Simulation summary

Task: estimate the TM result for the (010) B4NP2As surface [Cm, #8] (6.1 Å film).
Answer: electron affinity 4.44 eV

Q: What does PET-OMat-S (machine-learned potential) give for V substituting for Zr (site 1 of 2) in Zr2InAl [I-4m2] (1 in 18)?
A: The substitution energy is 1.14 eV.

Task: estimate the mBEEF result for silver replacing magnesium (AgMg) in YbMgSi [Pnma, #62] (1 in 8).
Answer: density of states within about 0.4 eV of the Fermi level 0.227 states/eV per atom

Task: estimate the mBJ result for Ti substituting for Ta in Li2TaBiO6 [R3] (1 in 4).
Answer: net spin moment of the cell 1 μB and largest spin moment on one atom 0.315 μB

Q: What does PET-OMAD-S (machine-learned potential) give for the (11-20) Pt3CuAl6 surface [P3m1, #156] (4.2 Å film)?
A: The surface energy is 1.43 J/m².

Q: What does PET-MAD-S 1.6 (machine-learned potential) give for ScMoC2 [P6_3/mmc, #194]?
A: The shear modulus (Hill average) is 146.8 GPa, the Young's modulus (Hill average) is 367.2 GPa, the elastic constant C11 is 437.8 GPa, the elastic constant C12 is 168.3 GPa, the elastic constant C13 is 145.9 GPa and the elastic constant C33 is 415.2 GPa.

Q: What does DFT (PBEsol) give for Si substituting for Al in UCoAl [P-62m] (1 in 9)?
A: The density of states within about 0.4 eV of the Fermi level is 1.576 states/eV per atom, the spin polarisation near the Fermi level is 38.23 %, the net spin moment of the cell is 9.511 μB and the largest spin moment on one atom is 1.113 μB.

Task: estimate the optB86b-vdW result for a neutral vacant tin site (VSn) (site 1 of 4) in MgLa2Sn9 [P4/mmm, #123] (24-atom cell) (remark: doubtful).
Answer: density of states within about 0.4 eV of the Fermi level 0.578 states/eV per atom